DFT results

When orthorhombic Ca(N₃)₂ (Fddd, no. 70) is calculated with DFT-r2SCAN, the highest phonon frequency ω_max is 2258 cm^-1, the maximum ω_LO(Γ) is 2258 cm^-1, the ⟨ω_ph⟩ is 585 cm^-1, the Debye temperature θ_D from the average phonon frequency is 1122 K, the width of the largest phonon bandgap is 730 cm^-1 and the zero-point vibrational energy is 108.8 meV per atom. We ran PBEsol on HSE06 bands on conduction electrons in chalcopyrite AgAlS₂ and found that its highest phonon energy ħω_max is 61 meV. We ran r2SCAN with spin–orbit coupling on conduction electrons in delafossite AgAlO₂ (R-3m, no. 166) and found that its Seebeck coefficient S at T = 900 K and doping concentration 1e+18 cm⁻³ is -590 μV/K, its Seebeck coefficient S at T = 900 K and doping concentration 1e+19 cm⁻³ is -393 μV/K, its Seebeck coefficient S at T = 900 K and doping concentration 1e+20 cm⁻³ is -206 μV/K and its Seebeck coefficient S at T = 900 K and doping concentration 1e+21 cm⁻³ is -72 μV/K. When tetragonal Cu₃PS₄ (I-42m, no. 121) is calculated with DFT-r2SCAN, the one-dimensional r.m.s. amplitude of vibration of copper atoms at 0 K is 0.052 Å, the one-dimensional r.m.s. amplitude of vibration of phosphorus atoms at 0 K is 0.045 Å and the one-dimensional r.m.s. amplitude of vibration of sulfur atoms at 0 K is 0.049 Å. We ran r2SCAN+rVV10 on tetragonal Cd₂SnSiAs₄ (I-4, no. 82) (temp. 600 K) and found that its cubic anharmonic force as a percentage of the harmonic force at classical thermal displacements is 25, its percentage of the inverse lifetime of heat-carrying phonons due to four-phonon collisions is 25 and its percent of lattice heat conduction due to interband phonon tunneling is 4. We ran DFT-r2SCAN on forsterite (Mg₂SiO₄) and found that its percent change in lattice parameter a per 1% change in volume is 0.43, its percentage b-axis strain at 1% volumetric strain is 0.34 and its relative change in cell parameter c (%) for a relative volume change of 1% is 0.22. When monoclinic RbAuI₃ (C2/m, no. 12) is calculated with r2SCAN+rVV10, the minimum gold–iodine bond distance d_min is 2.61 Å and the minimum rubidium–iodine bond distance d_min is 3.68 Å. We ran DFT-r2SCAN on monoclinic La₂GaN₃ (C2/c, no. 15) (temp. 600 K) and found that its ω at 50% κ_ph accumulation (100 nm grains) is 60 cm^-1 and its ω at 90% κ_ph accumulation (100 nm grains) is 327 cm^-1.